Q: What does HSE06 give for a Nb substitutional on Ta in TaSi3C4 (Amm2, no. 38) (sublattice concentration 1/4)?
A: The DOS within ~0.4 eV of E_F is 0.214 states/eV per atom.

Q: What does HSEsol give for a N substitutional on C (site 1 of 2) in GaTa4C3 (P63/mmc, no. 194) (16.7% N substitution)?
A: The DOS within ~0.4 eV of E_F is 0.257 states/eV per atom.

Task: estimate the OFR2 result for In6YLa (P-6m2, no. 187).
Answer: DOS within ~0.4 eV of E_F 0.397 states/eV per atom

Task: estimate the r2SCAN result for Si substituting for Ga (site 1 of 3) in La2InGa4Al3 (P-4m2) (1 in 12).
Answer: DOS within ~0.4 eV of E_F 0.438 states/eV per atom

Task: estimate the HSE06 result for a Hf substitutional on Nb in C15 Cr2Nb (sublattice concentration 1/8).
Answer: DOS within ~0.4 eV of E_F 0.593 states/eV per atom

Q: What does r2SCAN give for a Te substitutional on Se in ordered ScSe0.2S0.8 (R-3m, no. 166) (sublattice concentration 1/4)?
A: The DOS within ~0.4 eV of E_F is 0.530 states/eV per atom.

Task: estimate the r²SCAN+rVV10 result for a W substitutional on Ti (site 2 of 2) in GaZnCo2Ir2Ti2 (P-4m2, no. 115) (sublattice concentration 1/8).
Answer: DOS within ~0.4 eV of E_F 0.341 states/eV per atom, spin polarization near E_F 63.01 %, total spin magnetic moment of the cell 6.365 μ_B and largest single-site spin moment (m_max) 1.252 μ_B

Q: What does r2SCAN give for a Ni substitutional on Fe in Co4Fe (P-6m2, no. 187) (16.7% Ni substitution)?
A: The DOS within ~0.4 eV of E_F is 0.848 states/eV per atom, the spin polarization near E_F is -69.49 %, the total spin magnetic moment of the cell is 54.74 μ_B and the largest single-site spin moment (m_max) is 2.754 μ_B.

Task: estimate the r2SCAN result for V2LaSi2C (P4/mmm, no. 123).
Answer: DOS within ~0.4 eV of E_F 0.611 states/eV per atom

Q: What does r2SCAN give for a neutral vacant In site in Sn3InLa3 (P-1, no. 2) (28-atom supercell)?
A: The DOS within ~0.4 eV of E_F is 0.691 states/eV per atom.

Task: estimate the r2SCAN result for Cr2VNb5 (C2, no. 5).
Answer: DOS within ~0.4 eV of E_F 1.026 states/eV per atom, G_H 42.80 GPa, Hill-averaged Young's modulus 119.4 GPa, highest zone-center phonon frequency of the computed cell 264.6 cm⁻¹, excess enthalpy over a mechanical mixture of Immm V3Cr and Immm Nb3Cr 22.32 meV atom⁻¹ and Poisson's ratio (Hill) 0.395

Task: estimate the r2SCAN result for a neutral C vacancy in Ti3NbC2N2 (Cmmm) (32-atom cell).
Answer: DOS within ~0.4 eV of E_F 0.370 states/eV per atom

Q: What does TASK give for SnGeTe3 (Ima2, no. 46)?
A: The DOS within ~0.4 eV of E_F is 0.302 states/eV per atom.

Q: What does rVV10 give for a P substitutional on Se (site 4 of 4) in MoNbS2Se2 (Pm, no. 6) (sublattice concentration 1/8)?
A: The DOS within ~0.4 eV of E_F is 0.406 states/eV per atom.

Task: estimate the r2SCAN result for CuCo3Y8S4 (Cm, no. 8).
Answer: DOS within ~0.4 eV of E_F 0.631 states/eV per atom and excess enthalpy over a mechanical mixture of Cmcm Y2CuS and Cmcm Y2CoS 38.93 meV atom⁻¹

Q: What does mBEEF give for Co2CuAl3 (P4/mmm) (remark: doubtful: the average over energy may be far from the value at the Fermi level itself, and can even change the other way)?
A: The DOS within ~0.4 eV of E_F is 0.367 states/eV per atom.